When PtSBr2 (P2_1/m, no. 11) ((100)-plane biaxial strain: -1%) is calculated with HISS, the calculated smallest direct gap is 2.646 eV. We ran rVV10 on Mg4NbPN6 (Cm, no. 8) and found that its calculated smallest direct gap is 2.337 eV. We ran r2SCANh on YScN2 (Pmmn, no. 59) ((001)-plane biaxial strain: -0.75%) and found that its calculated smallest direct gap is 1.013 eV. When Cd4Zn3S6Se (R3m) (at 3 GPa) is calculated with HSE06, the calculated smallest direct gap is 1.818 eV. When Ti2CN4 (P-3m1, no. 164) (in the Hf2CN4 lattice) is calculated with PBEsol, the calculated smallest direct gap is 1.336 eV. When InSiS3 (P-31m) (+1% biaxial strain in the (0001) plane, other dimensions held) is calculated with DD-r2SCANH, the calculated smallest direct gap is 3.299 eV. We ran MGGAC on ordered In0.25Al0.75N (Pm, no. 6) ((010) in-plane biaxial strain of +2%, no out-of-plane cell relaxation) and found that its calculated smallest direct gap is 2.595 eV. We ran HSE06 on ordered PbHf0.5Ti0.5O3 (Imm2, no. 44) (at 12 GPa) and found that its calculated smallest direct gap is 3.021 eV.